Formula & Space group & System & Method & Result \\
\hline
GaAuTe2 & I-42d & - & PBEsol & elastic constant C44 27.71 GPa; highest zone-centre vibration of the computed cell 199.0 cm⁻¹; Poisson's ratio (Hill average) 0.334; longitudinal speed of sound in a polycrystal 3.350 km/s; transverse speed of sound in a polycrystal 1.673 km/s; elastic Debye temperature 180.9 K \\
Al2BAs3 (1 0 0) surface & Imm2 & 11.2 Å thick & r2SCAN & computed smallest direct gap 1.306 eV \\
NiCo2Te4 & I41/amd & neutral Ni-on-Co antisite, 28-atom cell & r2SCAN & mean outward shift of the defect site's first shell of neighbours 0.028 Å; largest shift of a host atom 0.036 Å \\
Zn6Cu5 & Immm & - & PET-OMAD-S (machine-learned potential) & volume 12.8 Å³/atom \\
Sn2AgMgSr (1 0 0) surface & I-4m2 & 11.5 Å thick & HSE06 & work function 3.72 eV \\
Hf2CSe (11-20) surface & R3m & 5.1 Å thick & HSE06 & computed smallest direct gap 0.192 eV \\
VCaB4 & P6/mmm & - & mBEEF & density of states within about 0.4 eV of the Fermi level 0.339 states/eV per atom \\
SrMg2Ti2O7 & Cm & - & SevenNet-l3i5 (machine-learned potential) & volume 11.7 Å³/atom \\
gamma-InSe & R3m & vanadium atom occupying a selenium lattice site (site 1 of 2), site fraction 1/14 & DD-r²SCANH & net spin moment of the cell 5 μB; largest spin moment on one atom 3.244 μB \\
Ga4Se3STe2 & Cm & - & r2SCAN & mean distance from Se to its 3 nearest neighbours 2.456 Å; mean distance from S to its 3 nearest neighbours 2.337 Å \\
In4Ta3NbO16 & C2 & - & MACE-MPA-0 (machine-learned potential) & bulk modulus 155 GPa \\
Sn2AgPd9 & P4/mmm & Cu_Pd center (site 2 of 4), site fraction 1/18 & r2SCAN & lattice constant c 11.98 Å; mean distance from the doped site to its 12 nearest neighbours 2.802 Å; change in volume per atom -0.571 % \\
PdVNb6 & I4/mmm & - & r²SCAN+SOC & density of states within about 0.2 eV of the Fermi level 0.907 states/eV per atom \\
β-Ge3N4 & P63/m & Fe substituting for Ge, 1 in 18 & PBEsol & substitution energy 2.30 eV \\
ZnTiZr4 & Cmmm & Vac_Zr⁰ center (site 1 of 2), 36-atom simulation cell & vdW-DF3-opt1 & density of states within about 0.4 eV of the Fermi level 1.346 states/eV per atom \\
AuNbTa & P4/nmm & - & HSE06 & volume 17.6 Å³/atom \\